Calculated properties

formula & symmetry & functional & remark & enthalpy of formation [eV atom⁻¹] \\
\hline
C14 TiCr$_{2}$ & P6$_{3}$/mmc & SevenNet-0 (machine-learned potential) & - & -0.21 \\
Sr$_{2}$SiCO$_{6}$ & R32 & LDA & doubtful: it includes the strain energy of another functional's geometry & -2.69 \\
Mn4Co4Si3Sn & Pm & PBE & - & -0.27 \\
InAlPAs & R3m & SCAN & - & -0.48 \\